DFT results

* K<sub>3</sub>HgMn<sub>2</sub>Cl<sub>9</sub> (space group P-3m1): r2SCAN+U+rVV10 highest spin moment in any atom-centred sphere 4.42 Bohr magnetons
* CoMnBr<sub>4</sub> (space group C2/m): r2SCAN+U+rVV10 highest spin moment in any atom-centred sphere 4.55 Bohr magnetons
* Cu<sub>2</sub>RuO<sub>5</sub> (space group C2/m): r2SCAN+U highest spin moment in any atom-centred sphere 0.70 Bohr magnetons, relative energy of the lowest-lying non-altermagnetic spin structure (lowest altermagnet taken as zero) -51 meV per magnetic atom
* Sc<sub>5</sub>AlSn<sub>3</sub> (space group P6<sub>3</sub>/mcm): DFT-r2SCAN highest spin moment in any atom-centred sphere 0.20 Bohr magnetons
* Zr<sub>2</sub>MnRu<sub>5</sub>Si<sub>2</sub> (space group P4/mbm): DFT-r2SCAN highest spin moment in any atom-centred sphere 3.75 Bohr magnetons, average spin splitting in the highest 1 eV of occupied states 0.016 eV, mean spin-splitting energy over the first 1 eV of the unoccupied bands 0.013 eV, highest degree of spin polarisation of an electric current 0.0 %, relative energy of the lowest-lying non-altermagnetic spin structure (lowest altermagnet taken as zero) 11 meV per magnetic atom
* TlAlVF6 (space group Imma): r2SCAN+U highest spin moment in any atom-centred sphere 2.26 Bohr magnetons, average spin splitting in the highest 1 eV of occupied states 0.007 eV, mean spin-splitting energy over the first 1 eV of the unoccupied bands 0.006 eV, relative energy of the lowest-lying non-altermagnetic spin structure (lowest altermagnet taken as zero) 0.0 meV per magnetic atom
* NaCuF<sub>3</sub> (space group P2<sub>1</sub>/c): r2SCAN+U highest spin moment in any atom-centred sphere 0.80 Bohr magnetons, average spin splitting in the highest 1 eV of occupied states 0.005 eV, mean spin-splitting energy over the first 1 eV of the unoccupied bands 0.003 eV, relative energy of the lowest-lying non-altermagnetic spin structure (lowest altermagnet taken as zero) 1.2 meV per magnetic atom
* RbCoAsO<sub>4</sub> (space group R-3): r2SCAN+U highest spin moment in any atom-centred sphere 2.62 Bohr magnetons
* VPd<sub>3</sub> (space group P6<sub>3</sub>/mmc): DFT-r2SCAN highest spin moment in any atom-centred sphere 1.70 Bohr magnetons
* AlRh<sub>2</sub>O<sub>6</sub> (space group P4<sub>2</sub>/mnm): DFT-r2SCAN highest spin moment in any atom-centred sphere 0.30 Bohr magnetons, relative energy of the lowest-lying non-altermagnetic spin structure (lowest altermagnet taken as zero) -0.3 meV per magnetic atom
* PuB<sub>12</sub> (space group Fm-3m): DFT-r2SCAN highest spin moment in any atom-centred sphere 4.32 Bohr magnetons
* tetragonal Hf2Co5ZnB2 (space group No. 127): DFT-r2SCAN highest spin moment in any atom-centred sphere 0.58 Bohr magnetons, average spin splitting in the highest 1 eV of occupied states 0.043 eV, mean spin-splitting energy over the first 1 eV of the unoccupied bands 0.031 eV, highest degree of spin polarisation of an electric current 11 %, relative energy of the lowest-lying non-altermagnetic spin structure (lowest altermagnet taken as zero) 0.2 meV per magnetic atom
* NiRhNbO<sub>6</sub> (space group P4<sub>2</sub>nm): r2SCAN+U highest spin moment in any atom-centred sphere 1.60 Bohr magnetons, relative energy of the lowest-lying non-altermagnetic spin structure (lowest altermagnet taken as zero) -43 meV per magnetic atom
* NH<sub>4</sub>MnPO<sub>4</sub>·H<sub>2</sub>O (space group Pnma): r2SCAN+U+rVV10 highest spin moment in any atom-centred sphere 4.22 Bohr magnetons, relative energy of the lowest-lying non-altermagnetic spin structure (lowest altermagnet taken as zero) 0.0 meV per magnetic atom
* TlGdSe<sub>2</sub> (space group R-3m): r2SCAN+rVV10 highest spin moment in any atom-centred sphere 6.99 Bohr magnetons
* NiMn<sub>2</sub>Se<sub>5</sub> (space group Cmcm): r2SCAN+rVV10 highest spin moment in any atom-centred sphere 3.26 Bohr magnetons, relative energy of the lowest-lying non-altermagnetic spin structure (lowest altermagnet taken as zero) -83 meV per magnetic atom
* Ba3Am2O7 (space group I4/mmm): DFT-r2SCAN highest spin moment in any atom-centred sphere 4.66 Bohr magnetons
* LiBa<sub>2</sub>PuO<sub>6</sub> (space group Fm-3m): r2SCAN+U highest spin moment in any atom-centred sphere 1.23 Bohr magnetons
* ZrMnIr2 (space group P4/mmm): DFT-r2SCAN highest spin moment in any atom-centred sphere 3.91 Bohr magnetons
* SrCu<sub>3</sub>Hf<sub>4</sub>O<sub>12</sub> (space group Im-3): r2SCAN+U highest spin moment in any atom-centred sphere 0.70 Bohr magnetons
* Cu6MnTaS8 (space group P-4m2): DFT-r2SCAN highest spin moment in any atom-centred sphere 2.27 Bohr magnetons
* Al<sub>3</sub>CrS<sub>6</sub> (space group R3): DFT-r2SCAN highest spin moment in any atom-centred sphere 2.71 Bohr magnetons
* Nb2CoAs (space group P21/m): DFT-r2SCAN highest spin moment in any atom-centred sphere 1.07 Bohr magnetons
* CsNa2Fe3(P2O7)2Cl (space group C2/c): r2SCAN+U highest spin moment in any atom-centred sphere 3.46 Bohr magnetons, relative energy of the lowest-lying non-altermagnetic spin structure (lowest altermagnet taken as zero) -6.0 meV per magnetic atom
* Nb<sub>3</sub>Mn<sub>8</sub>Al (space group Cm): DFT-r2SCAN highest spin moment in any atom-centred sphere 2.88 Bohr magnetons
* CsCr<sub>3</sub>Se<sub>3</sub> (space group P6<sub>3</sub>/m): DFT-r2SCAN highest spin moment in any atom-centred sphere 3.25 Bohr magnetons
* BaCmSi<sub>4</sub>N<sub>7</sub> (space group P6<sub>3</sub>mc): DFT-r2SCAN highest spin moment in any atom-centred sphere 6.37 Bohr magnetons, relative energy of the lowest-lying non-altermagnetic spin structure (lowest altermagnet taken as zero) -0.9 meV per magnetic atom
* Mn2Pd3Au4 (space group C2/m): DFT-r2SCAN highest spin moment in any atom-centred sphere 4.26 Bohr magnetons
* CaIr2O6 (space group Pnma): DFT-r2SCAN highest spin moment in any atom-centred sphere 0.58 Bohr magnetons, relative energy of the lowest-lying non-altermagnetic spin structure (lowest altermagnet taken as zero) -6.6 meV per magnetic atom
* Gd2NF3 (space group C2/m): DFT-r2SCAN highest spin moment in any atom-centred sphere 6.85 Bohr magnetons
* Ti<sub>2</sub>VPt (space group P4<sub>2</sub>/mmc): DFT-r2SCAN highest spin moment in any atom-centred sphere 0.76 Bohr magnetons
* A15 V<sub>3</sub>Ga: DFT-r2SCAN highest spin moment in any atom-centred sphere 1.19 Bohr magnetons